DFT results

With PBEsol, we obtain for cubic Ti₂MoNi (space group Fm-3m) a λe-ph of 0.134 and a mean free path le of conduction electrons at 300 K of 12.49 nm.
With SevenNet-0+D3(BJ) (machine-learned potential), we obtain for orthorhombic ScCuSnS₃ (space group Cmc2₁) a bulk elastic modulus of 54 GPa.
Calculations on tetragonal CuAuIn₂ (space group P4/mmm) (at 10 GPa) with HSE06 yield a N(E) within ~0.2 eV of EF of 0.222 states/eV per atom.
With r2SCAN, we obtain for tetragonal SrPt₂ZnIn (space group I-4m2) a phonon-limited in-plane resistivity ρab at 300 K of 12.39 μΩ·cm, an e-ph resistivity at 300 K (I ∥ c) of 11.01 μΩ·cm, a λe-ph of 0.343 and a mean free path le of conduction electrons at 300 K of 11.59 nm.